Simulation summary

| Crystal | Symmetry | Method | Result |
|---|---|---|---|
| AgTaMoO$_6$ | P$\bar{3}$1c | DFT (r2SCAN) | field gradient Vzz (Ag) 1.37 ×10²¹ V/m²; field gradient's asymmetry (Ag) 0.00; field gradient Vzz (Ta) 3.92 ×10²¹ V/m²; field gradient's asymmetry (Ta) 0.00; quadrupole coupling size (Ta) 301 MHz; highest NQR line (Ta) 64.4 MHz |
| MnNiPd$_3$ | Cmcm | DFT (r2SCAN) | field gradient Vzz (Mn) -1.01 ×10²¹ V/m²; field gradient's asymmetry (Mn) 0.42; quadrupole coupling size (Mn) 8.04 MHz; highest NQR line (Mn) 2.34 MHz; field gradient Vzz (Ni) 5.71 ×10²¹ V/m²; field gradient's asymmetry (Ni) 0.29 |
| CsCrI$_3$ (cesium chromium triiodide) | Pbcn | r2SCAN+U+rVV10 | field gradient Vzz (Cs) 3.19 ×10²¹ V/m²; field gradient's asymmetry (Cs) 0.11; quadrupole coupling size (Cs) 0.265 MHz; highest NQR line (Cs) 0.057 MHz; field gradient Vzz (Cr) -6.65 ×10²¹ V/m²; field gradient's asymmetry (Cr) 0.39 |
| Y$_2$ThRu$_3$ | P$\bar{3}$m1 | DFT (r2SCAN) | field gradient Vzz (Y) -0.21 ×10²¹ V/m²; field gradient's asymmetry (Y) 0.00; field gradient Vzz (Th) -2.97 ×10²¹ V/m²; field gradient's asymmetry (Th) 0.00; quadrupole coupling size (Th) 223 MHz; highest NQR line (Th) 67.0 MHz |
| Sr$_5$Ge$_2$Sb$_2$ | Cmce | r2SCAN+rVV10 | field gradient Vzz (Ge) 1.19 ×10²¹ V/m²; field gradient's asymmetry (Ge) 0.53; quadrupole coupling size (Ge) 5.66 MHz; highest NQR line (Ge) 0.921 MHz; field gradient Vzz (Sb) 2.32 ×10²¹ V/m²; field gradient's asymmetry (Sb) 0.98 |
| TlBiSnCl$_6$ | P4$_2$nm | r2SCAN+rVV10 | field gradient Vzz (Tl) -1.79 ×10²¹ V/m²; field gradient's asymmetry (Tl) 0.87; field gradient Vzz (Bi) -8.26 ×10²¹ V/m²; field gradient's asymmetry (Bi) 0.86; quadrupole coupling size (Bi) 84.3 MHz; highest NQR line (Bi) 13.2 MHz |
| Ce(OH)$_2$Cl | P2$_1$/m | r2SCAN+U | field gradient Vzz (Cl) 2.18 ×10²¹ V/m²; field gradient's asymmetry (Cl) 0.90; quadrupole coupling size (Cl) 4.30 MHz; highest NQR line (Cl) 2.42 MHz |
| Sc3FeAl3Sn2 | P-62m | DFT (r2SCAN) | field gradient Vzz (Al) -2.75 ×10²¹ V/m²; field gradient's asymmetry (Al) 0.04; quadrupole coupling size (Al) 9.75 MHz; highest NQR line (Al) 2.92 MHz; field gradient Vzz (Sn) -8.15 ×10²¹ V/m²; field gradient's asymmetry (Sn) 0.00 |